Computed values

AgNbHf [P4/nmm], (0 0 1) face, film thickness 9.6 Å by HSE06 hybrid DFT (remark: doubtful: it includes the strain energy of another functional's geometry) -> surface energy 3.33 J/m²
TiSrO3 [R-3], (11-20) face, film thickness 5.4 Å by r²SCAN+D3(BJ)-ATM+SOC (remark: doubtful: it includes the strain energy of another functional's geometry) -> surface energy 0.83 J/m²
Al2Ga2InN5 [I4mm], (1 1 0) face, film thickness 4.3 Å by HSE12 (remark: doubtful: it includes the strain energy of another functional's geometry) -> surface energy 1.00 J/m²
Sn6S2SeTe3 [C2/m], (0 1 0) face, film thickness 19.3 Å by DFT (PBEsol) -> surface energy 0.37 J/m²
Ti3Sc [Cmcm], (0 0 1) face, film thickness 9.3 Å by TM (remark: doubtful: it includes the strain energy of another functional's geometry) -> surface energy 2.00 J/m²
InCuAgY [F-43m], (1 1 0) face, film thickness 4.8 Å by PET-OMat-S (machine-learned potential) -> surface energy 0.94 J/m²
Cs3H2F [I4/mmm], (110) surface, 9.2 Å film by PET-MAD-S 1.6 (machine-learned potential) -> surface energy 0.12 J/m²
InPt2Ca2 [C2/c], (0 1 0) face, film thickness 5.6 Å by MACE-MPA-0 (machine-learned potential) -> surface energy 0.76 J/m²
Cr2LaP2 [I4/mmm], (1 0 1) face, film thickness 10.7 Å by rev-vdW-DF2 (remark: doubtful: it includes the strain energy of another functional's geometry) -> surface energy 1.68 J/m²
Ca2MgIn6 [P-3m1], (10-10) surface, 11.1 Å film by HSE12s (remark: doubtful: it includes the strain energy of another functional's geometry) -> surface energy 0.52 J/m²
Hf4ZrC2N3 [C2/m], (100) surface, 9.3 Å film by r2SCAN meta-GGA -> surface energy 2.92 J/m²
CuZrLa [Cmcm], (0 0 1) face, film thickness 7.4 Å by SOGGA (remark: doubtful: it includes the strain energy of another functional's geometry) -> surface energy 1.36 J/m²
GdNi4As2 [P42/mnm], (100) surface, 7.2 Å film by SevenNet-l3i5 (machine-learned potential) -> surface energy 1.28 J/m²
Zr4CN3 [P4/mmm], (1 1 0) face, film thickness 9.2 Å by r²SCAN+D3(BJ) -> surface energy 1.93 J/m²
InZn2Sc3 [P4/mmm], (1 1 0) face, film thickness 11.7 Å by r²SCAN+SOC -> surface energy 1.32 J/m²
HgCu2SiS3Se [Cm], (0 1 0) face, film thickness 11.6 Å by PET-OMat-S (machine-learned potential) -> surface energy 0.37 J/m²
GaBP2 [P3m1], (11-20) surface, 3.5 Å film by r2SCAN meta-GGA -> surface energy 0.44 J/m²
BiIrSb [P2_1/c], (1 0 0) face, film thickness 12.2 Å by HISS+SOC (remark: doubtful: it includes the strain energy of another functional's geometry) -> surface energy 0.93 J/m²
PuSrO4 [R-3m], (11-20) face, film thickness 3.9 Å by MACE-MPA-0 (machine-learned potential) -> surface energy 0.47 J/m²
ZnPdF6 [R-3], (11-20) face, film thickness 10.0 Å by HSE06 hybrid DFT -> surface energy 0.65 J/m²
RbICl [P-1], (1 0 0) face, film thickness 13.7 Å by r2SCAN meta-GGA -> surface energy 0.18 J/m²
ZnMoZrHf [F-43m], (1 1 0) face, film thickness 9.3 Å by HSEsol+SOC (remark: doubtful: it includes the strain energy of another functional's geometry) -> surface energy 2.13 J/m²
Au4Cu [I4/mmm], (101) surface, 11.3 Å film by PET-MAD-S 1.6 (machine-learned potential) -> surface energy 1.16 J/m²; vs observed: Cu0.2Au0.8 (alloy): mean surface energy = 1.14 J/m² (1123 K)
In4Ag [I4/m], (1 1 0) face, film thickness 4.9 Å by optB88-vdW (remark: doubtful: it includes the strain energy of another functional's geometry) -> surface energy 0.43 J/m²
LiRbGeF6 [P312], (11-20) face, film thickness 10.4 Å by OFR2 (remark: doubtful: it includes the strain energy of another functional's geometry) -> surface energy 0.68 J/m²
Al2CuNi3 [P4/mmm], (1 1 0) face, film thickness 8.2 Å by r2SCAN meta-GGA -> surface energy 1.78 J/m²
Ca2GeP2 [Cmc21], (100) surface, 7.6 Å film by HSE06 hybrid DFT (remark: doubtful: it includes the strain energy of another functional's geometry) -> surface energy 0.74 J/m²
Hf2Rh2Au [P4/mbm], (100) surface, 11.0 Å film by DFT (PBEsol) -> surface energy 1.96 J/m²
MnScSi [P4/nmm], (1 0 0) face, film thickness 5.6 Å by DFT (PBEsol) -> surface energy 2.13 J/m²
Ga2InAs3 [C222_1], (1 1 0) face, film thickness 16.5 Å by r²SCAN+SOC (remark: doubtful: it includes the strain energy of another functional's geometry) -> surface energy 0.92 J/m²
Nb5Mo4Fe [P4/mmm], (101) surface, 9.3 Å film by SevenNet-0 (machine-learned potential) -> surface energy 2.82 J/m²
YAg2GaAl [P4/nmm], (100) surface, 4.1 Å film by PET-OMAD-S (machine-learned potential) -> surface energy 1.23 J/m²